SrCaMg2Hg4Al4 (C2/m, #12); MS0; density of states within about 0.4 eV of the Fermi level 0.367 states/eV per atom
SrRhNiGa2 (I-4m2, #119), Cu at the Rh position, 1 in 5; DFT (r2SCAN); density of states within about 0.4 eV of the Fermi level 0.467 states/eV per atom
Ti2Ni3 (Cmcm); r2SCAN+rVV10; density of states within about 0.4 eV of the Fermi level 0.704 states/eV per atom
TiAgZnIn (P4mm, #99); DFT (PBEsol); density of states within about 0.4 eV of the Fermi level 0.586 states/eV per atom
Au3Ag12In (P4/mmm, #123), neutral antisite In on the Ag sublattice (site 4 of 5), 32-atom cell; DFT (r2SCAN); density of states within about 0.4 eV of the Fermi level 0.263 states/eV per atom
ditungsten nitride (P6_3/mmc, #194), S at the N position, 1 in 8; DFT (r2SCAN); density of states within about 0.4 eV of the Fermi level 0.527 states/eV per atom
TiNbW4N6 (Pmm2, #25), neutral vacant W site (site 1 of 2), 48-atom cell; DFT (PBEsol); density of states within about 0.4 eV of the Fermi level 0.306 states/eV per atom
PtCu3 (P6_3/mmc, #194), Ga at the Pt position, 16.7% Ga; r2SCAN+SOC; density of states within about 0.4 eV of the Fermi level 0.315 states/eV per atom
V2Mn3Al (P4/mmm, #123), Ni at the Mn position (next to 6 Mn and 8 V), 1 in 12; DFT (PBEsol); density of states within about 0.4 eV of the Fermi level 0.910 states/eV per atom; spin polarisation near the Fermi level -37.46 %; net spin moment of the cell 4.625 μB; largest spin moment on one atom 1.035 μB
Ti2TaB6 (P-31m), neutral B vacancy, 27-atom cell; r2SCAN+SOC; density of states within about 0.4 eV of the Fermi level 0.149 states/eV per atom
YPd4P2 (C2/m, #12); HISS; density of states within about 0.4 eV of the Fermi level 0.264 states/eV per atom
TiMoSe4 (C2/m); optB86b-vdW; density of states within about 0.4 eV of the Fermi level 0.632 states/eV per atom